According to r2SCAN meta-GGA, MgAl4 (#71) has a ħω_p of 10.26 eV, a Fermi velocity vF (rms) of 13.6 ×10⁵ m/s, an interconnect figure of merit ρλ of 6.66 ×10⁻¹⁶ Ω m², a lowest free-carrier plasma energy of 10.08 eV, a largest principal plasma frequency of 10.57 eV and a resistivity–mean free path product along the best axis of 6.26 ×10⁻¹⁶ Ω m².
According to r2SCAN meta-GGA, NdCoC2 (#9) has a ħω_p of 0.71 eV, a Fermi velocity vF (rms) of 1.30 ×10⁵ m/s, an interconnect figure of merit ρλ of 140 ×10⁻¹⁶ Ω m², a lowest free-carrier plasma energy of 0.50 eV, a largest principal plasma frequency of 0.83 eV and a resistivity–mean free path product along the best axis of 103 ×10⁻¹⁶ Ω m².